First-principles data

LaLuO3 (Pnma), La migration by the vacancy mechanism, charge: 3, path: the easiest that leads in all three directions; r²SCAN on a learned potential's paths; migration barrier E<sub>m</sub> for 3D percolation: 3.29 eV
orthorhombic GeS (Pnma), Ge migration by the vacancy mechanism, charge: 2, path: the easiest that leads in all three directions; r²SCAN+rVV10 on a learned potential's paths; migration barrier E<sub>m</sub> for 3D percolation: 1.32 eV
La3YS4 (C2/m), S migration by the interstitial mechanism, path: the easiest that leads in all three directions; r²SCAN on a learned potential's paths; migration barrier E<sub>m</sub> for 3D percolation: 1.39 eV
Ruddlesden–Popper Ti<sub>2</sub>Sr<sub>3</sub>O<sub>7</sub> (I4/mmm), v<sub>Sr</sub> migration, ion charge: 2, path: the easiest that leads in all three directions; r²SCAN on a learned potential's paths; migration barrier E<sub>m</sub> for 3D percolation: 4.56 eV
benitoite-type BaSnSi₃O₉, migration of the Ba interstitial, ion charge: 2, path: the easiest that leads in all three directions; r²SCAN on a learned potential's paths; migration barrier E<sub>m</sub> for 3D percolation: 3.65 eV
PtK₂Cl₄ (No. 123), migration of the K interstitial, ion charge: 1, path: the easiest that leads in all three directions; r²SCAN+rVV10 on a learned potential's paths; migration barrier E<sub>m</sub> for 3D percolation: 0.77 eV
Ba5Sb3F (I4/mcm), F migration by the vacancy mechanism, charge: -1, path: the easiest that leads in all three directions; r²SCAN+rVV10 on a learned potential's paths; migration barrier E<sub>m</sub> for 3D percolation: 2.87 eV
hafnium dioxide (HfO<sub>2</sub>) (Pca2<sub>1</sub>), v<sub>O</sub> migration, ion charge: -2, path: the easiest that leads in all three directions; r²SCAN on a learned potential's paths; migration barrier E<sub>m</sub> for 3D percolation: 0.90 eV
A15 Nb<sub>3</sub>Te, v<sub>Nb</sub> migration, path: the easiest that leads in all three directions; r²SCAN on a learned potential's paths; migration barrier E<sub>m</sub> for 3D percolation: 3.02 eV